Calculated properties

Calculations on trigonal CsS9Sc6 (space group P-31m, No. 162) (NSP calculation) with r2SCAN+rVV10 yield a density of 2.82 g cm⁻³, a crystal binding energy relative to isolated atoms of 5.51 eV per atom and a Fermi-level density of states of 0.284 per eV per atom.
With r2SCAN+U, we obtain for double perovskite La2MgMnO6 an average volume per atom of 11.7 Å3/atom.
Calculations on the tetragonal Cu2Si2Sm (101) surface (space group I4/mmm, No. 139) with r²SCAN yield a work function φ of 2.74 eV.
Calculations on the orthorhombic S3ScY (001) surface (space group Cmcm, No. 63) with r²SCAN yield a specific surface energy of 0.69 J/m^2.
Calculations on monoclinic silicon monoselenide (SiSe) (space group C2/m, No. 12) with HSE yield a theoretical minimum direct band gap of 1.43 eV and a theoretical band gap with SOC of 1.43 eV.
With r²SCAN, we obtain for tetragonal GeHf2O8Si (space group I-4m2, No. 119) a r2SCAN electronic dielectric constant of 3.84.
Calculations on monoclinic I2Sn2Te (space group P21/m, No. 11) with r2SCAN+rVV10 yield an average volume per atom of 38.2 Å3/atom.
Calculations on Ti5Si3B (space group P63/mcm) with r²SCAN yield a G of 121 GPa and a Young's modulus of elasticity of 291 GPa.